Calculated properties

We ran SevenNet-0 (machine-learned potential) on Ru3Ga [Pm-3m] and found that its formation energy is -0.01 eV atom⁻¹. When CaGeHg [P6$_{3}$/mmc] is calculated with BEEF-vdW, the formation energy is -0.32 eV atom⁻¹. When LaRu2In2B [P4/mmm] is calculated with DFT-LDA (remark: doubtful: it includes the strain energy of another functional's geometry), the formation energy is -0.36 eV atom⁻¹. We ran WC on vanadium digermanide [I4/mmm] and found that its formation energy is -0.21 eV atom⁻¹. When Hf$_{2}$MgPt$_{4}$Zn [R$\bar{3}$m] is calculated with vdW-DF-cx (remark: doubtful: it includes the strain energy of another functional's geometry), the formation energy is -0.97 eV atom⁻¹. We ran DFT-LDA on Br$_{2}$ClNa$_{3}$ [P$\bar{3}$m1] (remark: doubtful: it includes the strain energy of another functional's geometry) and found that its formation energy is -1.84 eV atom⁻¹. When Hf$_{3}$S$_{5}$Se$_{3}$Sn [P3m1] is calculated with PET-OMAD-S+D3(BJ) (machine-learned potential), the formation energy is -1.31 eV atom⁻¹. When Er2CF2 [P-3m1] is calculated with DFT (PBEsol), the formation energy is -2.31 eV atom⁻¹. We ran DFT (PBEsol) on Ba2Cu2Cd2Te5 [P1] (P1 order with 59% unlike pairs) and found that its formation energy is -0.73 eV atom⁻¹. When Ge$_{2}$O$_{8}$SnZr [P$\bar{4}$2m] is calculated with HSE06 hybrid DFT (remark: doubtful: it includes the strain energy of another functional's geometry), the formation energy is -1.91 eV atom⁻¹. When GaKPbS$_{4}$ [I$\bar{4}$] is calculated with HSE06 hybrid DFT, the formation energy is -0.64 eV atom⁻¹. We ran SevenNet-0 (machine-learned potential) on Cs$_{3}$FO$_{4}$S [I4/mcm] and found that its formation energy is -2.07 eV atom⁻¹. We ran r2SCAN meta-GGA on GdHgGa [P63/mmc] and found that its formation energy is -0.56 eV atom⁻¹. When TaV$_{8}$Zr$_{3}$ [R3m] is calculated with SevenNet-0 (machine-learned potential), the formation energy is 0.03 eV atom⁻¹. When BeCd$_{6}$S$_{2}$Te$_{8}$Zn$_{3}$ [P1] is calculated with MACE-MPA-0 (machine-learned potential), the formation energy is -0.50 eV atom⁻¹. When NbMoIr2Co4 [Cmmm] is calculated with BEEF-vdW (remark: doubtful: it includes the strain energy of another functional's geometry), the formation energy is -0.17 eV atom⁻¹. We ran DFT (PBEsol) on Ag$_{3}$Ca$_{3}$P$_{2}$Sb [P$\bar{6}$] and found that its formation energy is -0.75 eV atom⁻¹. When ScHf2Cr9 [R-3m] is calculated with r2SCAN meta-GGA, the formation energy is 0.28 eV atom⁻¹. We ran DFT-LDA on FePt3Ni2 [P1] (P1 order) (remark: doubtful: it includes the strain energy of another functional's geometry) and found that its formation energy is -0.05 eV atom⁻¹. We ran DFT (PBEsol) on Cu$_{2}$O$_{3}$Pb [Cmmm] and found that its formation energy is -0.68 eV atom⁻¹. We ran r2SCAN meta-GGA on F$_{6}$OsSr [R$\bar{3}$] and found that its formation energy is -2.78 eV atom⁻¹. We ran r2SCAN+rVV10 on AuCuNi$_{2}$Sn$_{4}$ [P$\bar{3}$m1] and found that its formation energy is -0.18 eV atom⁻¹. We ran RPA@r2SCAN on AlH$_{6}$KOs [P312] and found that its formation energy is -0.22 eV atom⁻¹. In experiments on NbAl3 (I4/mmm), the formation enthalpy is -28.4 kcal/mol (298 K). When L12 niobium trialuminide is calculated with RPA@r2SCAN, the formation energy is -0.28 eV atom⁻¹.